DFT results

We ran DFT-PBEsol on Cu3Ca2Ge [P6_3/mmc, No. 194] and found that its elastic constant C33 is 154.1 GPa, its elastic constant C44 is 38.08 GPa, its Poisson's ratio νH in the Hill approximation is 0.261, its longitudinal sound speed in the polycrystalline material is 4.927 km s⁻¹, its aggregate shear-wave velocity VS is 2.804 km s⁻¹ and its ΘD (elastic) is 361.1 K.